DFT results

## α-quartz SiO₂(0001) with a surface F density of 9.7 nm⁻², etch step (*O)SiF3 + HF(g) + HF(g) → *OH + HF(g) + SiF4(g) (HF breaking the last Si-O back bond, with a second HF as the proton's relay; once the site has reacted with 1 HF), in-plane cell area of 1.44 nm²
HSE06-D3(BJ)//r²SCAN+rVV10 with a ωB97M-V cluster correction results
remark: not checked against measurements; a lower adsorbed state, with the proton already passed, may exist
total adsorption energy of the two co-adsorbed reactants (negative for exothermic adsorption): -0.53 eV